Simulation summary

Within DFT (PBE), In3Ga2P4As [Cm] is found to have a unit-cell parameter a of 7.132 Å, a lattice constant b of 4.120 Å and a unit cell dimension c of 17.06 Å.